With Boltzmann equation in r²SCAN+U, we obtain for AgCuO2 (P6_3/mmc, hexagonal) (remark: without scattering by spins) a lattice thermal conductivity anisotropy κ_max/κ_min at 300 K (r2SCAN+U, BTE) of 1.14, a lattice thermal conductivity along the least conductive direction at 300 K (BTE, r2SCAN+U) of 33.45 W/m-K and a directionally averaged κL at 300 K (BTE, r2SCAN+U) of 35.05 W/m-K.
With Boltzmann equation in r²SCAN+U, we obtain for Mg30NiCrO32 (P4/mmm, tetragonal) (remark: without scattering by spins) a lattice thermal conductivity anisotropy κ_max/κ_min at 300 K (r2SCAN+U, BTE) of 1.06, a lattice thermal conductivity along the least conductive direction at 300 K (BTE, r2SCAN+U) of 22.21 W/m-K and an average κ_lat (r2SCAN+U, 300 K) of 23.1 W/m-K.
Calculations on bismuth nickelate (BiNiO3) (P-1, triclinic) with Boltzmann equation in r²SCAN+U (remark: without scattering by spins) yield a lattice thermal conductivity anisotropy κ_max/κ_min at 300 K (r2SCAN+U, BTE) of 1.47, a lattice thermal conductivity along the least conductive direction at 300 K (BTE, r2SCAN+U) of 2.62 W/m-K and an average κ_lat (r2SCAN+U, 300 K) of 3.18 W/m-K.
Calculations on Ni4Ta2O9 (P-3c1, trigonal) with Boltzmann equation in r²SCAN+U (remark: without scattering by spins) yield a lattice thermal conductivity anisotropy κ_max/κ_min at 300 K (r2SCAN+U, BTE) of 1.01, a lattice thermal conductivity along the least conductive direction at 300 K (BTE, r2SCAN+U) of 8.11 W/m-K and an average κ_lat (r2SCAN+U, 300 K) of 8.20 W/m-K.